r2SCAN + one-dimensional multiphonon theory with HSE06 coupling run on baddeleyite-type hafnium(IV) oxide, Pd on the Hf site (Pd_{Hf}), total magnetic moment 1 μB for q = +1 and 0 μB for q = 0 (remark: one charge would lose its carrier to a band; the host also self-traps holes; from an extrapolated curve; such values missed their lab check badly, and real capture can be far faster) finished: direct MPE hole capture cross section at 300 K (initial charge 0) = 2.2e-18 cm²
DD-r2SCAN + one-dimensional multiphonon theory with HSE06 coupling run on 4H-SiC (P63mc), interstitial Au, net spin 0 μB at charge +1 and 1 μB at charge 0, in a metastable form at charge +1 (remark: one charge is never the lowest (negative U); depends on where the coupling is taken; such values missed their lab check badly, and real capture can be far faster) finished: direct MPE hole capture cross section at 300 K (initial charge 0) = 2.2e-22 cm²